formula, symmetry, case, method, remark, result, measured
NaBaSrO6At, F-43m, -, GGA-PBEsol, -, mean atomic volume 14.7 A^3/atom, -
In7GaP7As, Pm, -, LDA, -, calculated largest energy gap near the Fermi level 0.231 eV; calculated E_LUMO − E_HOMO 0.231 eV, -
NbMoCN, P-6m2, "antimony replacing molybdenum (Sb_Mo), sublattice concentration 1/8", HSE, -, average DOS within approximately ±0.4 eV of the Fermi level 0.288 states/eV per atom, -
Co-Ni-Cu compound CoNi3Cu3, Cm, -, r²SCAN, -, mean atomic volume 11.0 A^3/atom, -
yttrium zirconate(010) slab, C2/m, 4.7 Å thin film, PET-OMAD-S+D3(BJ) (machine-learned potential), -, E_surf 1.52 J/m2, -
MnPt3Cu, Cmcm, "(110) surface, 7.6 Å film", GGA-PBEsol, not the ground state, magnetization M 0.86 μ_B/atom, -
Hf-Pd-Al compound HfPd3Al2, P-3m1, "gold replacing palladium (Au_Pd) (next to 7 Al, 1 Hf and 6 Pd), sublattice concentration 1/18", r²SCAN, -, substitution energy E_sub 0.94 eV, -
mercury(II) sulfide(100) slab, Pmmn, 8.4 Å thin film, sX-LDA, -, calculated minimum direct energy gap 1.435 eV, "bulk HgS (red HgS, P3121): band gap 2.1 eV"
barium manganese arsenide BaMn3As3, P63/m, "(0001)-oriented surface, 8.2 Å thin film", GGA-PBEsol, -, vacuum work function 4.04 eV, -
vanadium gallium nitride V3Ga2N, P4132, "fluorine replacing nitrogen (F_N), sublattice concentration 1/4", HSE, -, substitution energy E_sub 1.01 eV, -
hafnium cobalt arsenide HfCoAs, Pnma, -, r²SCAN, -, a 6.431 Å; b lattice parameter 3.797 Å; c-axis lattice parameter 7.194 Å, -
cesium indium bromide CsInBr2, C2/c, -, HSE, -, calculated band gap 2.96 eV, -
Ni-Cu-Al compound NiCu2Al2, Cm, -, MACE-MPA-0 (machine-learned potential), -, compression modulus 132 GPa, -
Zr-Pd-Al compound ZrPdAl5, P4/mmm, "platinum replacing palladium (Pt_Pd), sublattice concentration 1/4", HSE, -, average DOS within approximately ±0.4 eV of the Fermi level 0.314 states/eV per atom, -
Hf-Co-Ga compound Hf3Co2Ga4, P3, "neutral missing cobalt atom (v_Co) (next to 6 Ga and 3 Hf), supercell size: 27 atoms, reference: pure elements", HSE, doubtful: it includes the strain energy of another functional's geometry, formation enthalpy 1.10 eV, -
V2RhPt3, Pmm2, -, r²SCAN, -, calculated band gap 0.00 eV, -
barium tellurate, P21/c, "sulfur replacing oxygen (S_O) (site 2 of 4), sublattice concentration 1/32", evGW@r2SCAN, -, calculated largest energy gap near the Fermi level 5.511 eV; calculated E_LUMO − E_HOMO 5.511 eV, -
Ba2CN2Br2(010) slab, C2/m, 4.6 Å thin film, HSE, -, E_vac − E_VBM 5.73 eV, -
YScAlIn3Te6, C2, -, PET-OMAD-S (machine-learned potential), -, compression modulus 34 GPa, -
Pt-Ni-Cu compound Pt2NiCu3, I41/amd, "(001)-oriented surface, 11.0 Å thin film", HSE, -, calculated band gap 0.00 eV, -
CoCrP2, P21/m, "(010) surface, 6.1 Å film", r²SCAN, -, magnetization M 0.49 μ_B/atom, -
Ta-Mo compound Ta3Mo, P4/nmm, "neutral missing tantalum atom (v_Ta) (next to 4 Mo and 10 Ta), 32 atoms/cell", HSE, -, average DOS within approximately ±0.4 eV of the Fermi level 0.920 states/eV per atom, -
Hg2PoTe, P4/mmm, "Ag substituting for Po, 1 in 8", optB88-vdW, doubtful: it includes the strain energy of another functional's geometry, substitution energy E_sub 0.30 eV, -
Ag-Al compound AgAl5, P4/mmm, "gallium replacing aluminum (Ga_Al) (site 1 of 3), sublattice concentration 1/20", r2SCAN-L, -, average DOS within approximately ±0.4 eV of the Fermi level 0.365 states/eV per atom, -